According to rVV10, an O_N center in Ge3N4 in #220 (substitution level 1/16) (remark: doubtful: it includes the strain energy of another functional's geometry) has a substitution energy of -1.02 eV.
At the DFT (PBE) level, the (100) surface of ZrRuNiSi2 in I-4m2 (3.8 Å film) shows a calculated VBM–CBM gap of 0.00 eV.
At the DFT (r2SCAN) level, a neutral Si vacancy (site 1 of 2) in kyanite (Al2SiO5) in P-1 (32-atom cell) shows a net spin magnetic moment per cell of 4 μB.
According to hybrid DFT (HSE06), zinc-blende CdO(110) (thickness t = 9.1 Å) has a calculated VBM–CBM gap of 1.61 eV. As measured, bulk CdO (Fm-3m) has an optical gap of 2.3 eV (direct).
According to DFT (PBEsol), a Cr_Fe center in tetrataenite (FeNi) (x_Cr = 6.25%) (remark: doubtful) has a unit-cell parameter a of 2.462 Å, a lattice constant c of 3.550 Å, a mean dopant–neighbour distance over the 12 closest atoms of 2.471 Å and a change in cell volume per atom of -0.286 %.
At the DFT (r2SCAN) level, GaInSb2(100) in #31 (thickness t = 4.5 Å) shows a surface energy γ of 0.40 J m-2.
According to DFT (PBE), the (11-20) surface of HfTaN2 in P-6m2 (4.6 Å film) has a WF of 3.95 eV.
According to rev-vdW-DF2, WNbSi4(100) in #12 (thickness t = 16.1 Å) has a DOS within ~0.2 eV of EF of 0.460 states/eV per atom.
At the r²SCAN+rVV10 level, a Ga_Pb center in PbSiGe2 in #115 (x_Ga = 25%) shows a DOS within ~0.4 eV of EF of 0.197 states/eV per atom.
According to PBE+D4, a (010) thin film of CdAs (≈8-Å-thick layer) has an EA of 3.73 eV.
At the PBE+D4 level, AlGa4P5(100) in #44 (thickness t = 7.8 Å) shows a valence band maximum below the vacuum level of 5.58 eV.
According to DFT (PBEsol), the (110) surface of B2 RhAl in Pm-3m (6.4 Å film) has a WF of 4.85 eV.